Calculated properties

Formula & Symmetry & Method & Result \\
\hline
tetragonal CsKPbBr4 & I4mm, #107 & r²SCAN+rVV10 & electron effective mass 0.36 electron masses \\
tetragonal La2MgZn3Al4 & P-4m2, #115 & DFT (r2SCAN) & calculated band gap 0.00 eV \\
tetragonal SnF4 (tin tetrafluoride) & I4_1/amd, #141 & DFT (r2SCAN) & mean Bader charge (Sn) 2.85 e; mean Bader charge (F) -0.71 e \\
BiTh2N2 & I4/mmm & DFT (r2SCAN) & interband ε2 (3 eV) 5.5; interband ε2 (5 eV) 8.2 \\
tetragonal BaReO4 & I4_1/a, #88 & r²SCAN shifted to the HSE06 gap & refractive index at long wavelengths 1.98; electronic permittivity 3.94; refractive index at 589 nm 2.11; birefringence at long wavelengths 0.103; birefringence at 589 nm 0.388; onset of direct absorption at 1 per μm 2.04 eV \\
monoclinic Ba2Zn3F10 & C2/m, #12 & DFT (r2SCAN) & shear modulus 30.3 GPa; Young's modulus 80.2 GPa; Poisson ratio 0.33; density 5.37 g/cm³; hydrostatic bulk modulus 75.4 GPa; universal anisotropy index 0.33 \\
monoclinic Ta3VW & C2/m, #12 & DFT (r2SCAN) & nearest neighbours (V–V) 2.68 Å; nearest neighbours (Ta–W) 2.71 Å \\
monoclinic Ca2AlOsO6 & P2_1/c, #14 & DFT (r2SCAN) & distance to the next valence band of its spin 0.30 eV \\